Simulation summary

1. tetragonal In3 La1 Sc2 in P4/mmm, No. 123, (101) surface plane, 10.3 Å film: HSE06 electronic density of states near the Fermi level (within about 0.2 eV) 0.513 states/eV per atom
2. ZrWSi, (001) film, about 8 Å thick (on the ordered crystal's own axes): r2SCAN electronic density of states near the Fermi level (within about 0.2 eV) 0.676 states/eV per atom
3. orthorhombic Au2 Ge1 Sb1 in Pmmn, No. 59: r2SCAN+SOC electronic density of states near the Fermi level (within about 0.2 eV) 0.389 states/eV per atom
4. tetragonal MoO2: PBEsol electronic density of states near the Fermi level (within about 0.2 eV) 0.539 states/eV per atom, spin polarization near E_F 36.53 %, highest spin moment of any atom 1.200 μ_B
5. orthorhombic Ba1 Fe1 O5 Sr2 in Immm, No. 71, (010) surface plane, 8.8 Å film: r2SCAN (remark: doubtful) electronic density of states near the Fermi level (within about 0.2 eV) 0.059 states/eV per atom, spin polarization near E_F -31.65 %, highest spin moment of any atom 3.826 μ_B
6. rhombohedral Cu2 Pd1 Y4 Zn1 in R-3m, No. 166, (11-20) surface plane, 4.9 Å film: HSE06 electronic density of states near the Fermi level (within about 0.2 eV) 0.717 states/eV per atom
7. orthorhombic Al2 Ni3 in Fdd2, No. 43, (100) surface plane, 4.2 Å film: PBEsol electronic density of states near the Fermi level (within about 0.2 eV) 0.920 states/eV per atom
8. Hf6In2N in P-3m1: PBEsol electronic density of states near the Fermi level (within about 0.2 eV) 0.992 states/eV per atom